Calculated properties

Formula; Space group; observed; Method; Calculated band-gap energy [eV]
trigonal HfScO2; P-3m1, no. 164; -; DFT-r2SCAN; 0.00
cubic Na6O2IBr; Fm-3m, no. 225; -; r²SCAN+rVV10; 2.73
monoclinic Sc16Zn7RaO32; Cm, no. 8; -; r²SCANh; 4.80
CuIn5Se4S4; F-43m; CuIn5Se4S4 (phase not stated): band gap = 1.3 eV (film, spray-pyrolysed); HSE06 with spin-orbit coupling; 1.09